First-principles data

Q: What does PBEsol give for orthorhombic SnPb3Se2Te2 (Imm2, no. 44) (remark: doubtful: the cell and its end members may not have kept one structure)?
A: The ΔE_mix vs. I41/amd Pb2SeTe and I41/amd Sn2SeTe is 3.440 meV/atom.